Computed values

crystal	space group	case	functional	remark	result
CrPdP	-	slab model of the (10-10) surface, about 11 Å thick	DFT (r2SCAN)	-	mean density of states in a window of roughly ±0.2 eV centred on E_F 0.377 states/eV per atom; spin polarisation near the Fermi level 24.49 %; largest local spin magnetic moment μ_spin 3.473 μB
HfNb3CN2	Imm2	-	DFT (LDA)	-	mean density of states in a window of roughly ±0.2 eV centred on E_F 0.451 states/eV per atom
ZrCu2Ga	Fm-3m	(110) surface plane, 6.5 Å film	rev-vdW-DF2	-	mean density of states in a window of roughly ±0.2 eV centred on E_F 0.609 states/eV per atom
Nb3Ru	Immm	(100) surface plane, 9.6 Å film	DFT (r2SCAN)	-	mean density of states in a window of roughly ±0.2 eV centred on E_F 0.934 states/eV per atom
ordered Mn2Ga0.5Al2.5	C2/m	-	BLYP	-	mean density of states in a window of roughly ±0.2 eV centred on E_F 0.589 states/eV per atom; spin polarisation near the Fermi level -25.86 %; largest local spin magnetic moment μ_spin 2.303 μB
Pt5Ge	C2/m	(110) surface plane, 13.4 Å film	DFT (PBEsol)	-	mean density of states in a window of roughly ±0.2 eV centred on E_F 0.898 states/eV per atom
MoAs2	C2/m	(010) surface plane, 9.8 Å film	DFT (r2SCAN)	-	mean density of states in a window of roughly ±0.2 eV centred on E_F 0.514 states/eV per atom
TaWAu	-	slab model of the (100) surface, about 8 Å thick	DFT (PBEsol)	-	mean density of states in a window of roughly ±0.2 eV centred on E_F 0.745 states/eV per atom
AuCu2	I4/mmm	(110) surface plane, 10.8 Å film	WC	-	mean density of states in a window of roughly ±0.2 eV centred on E_F 0.323 states/eV per atom
NbSn2S6	P-31m	two-dimensional crystal, 1 layer	mBEEF	-	mean density of states in a window of roughly ±0.2 eV centred on E_F 0.230 states/eV per atom
Cu2MoCl6	R3	two-dimensional crystal, 1 layer	vdW-DF2	-	mean density of states in a window of roughly ±0.2 eV centred on E_F 0.565 states/eV per atom; spin polarisation near the Fermi level 100 %; largest local spin magnetic moment μ_spin 1.726 μB
MgIrRhAl	F-43m	(110) surface plane, 6.4 Å film	DFT (LDA)	doubtful	mean density of states in a window of roughly ±0.2 eV centred on E_F 0.717 states/eV per atom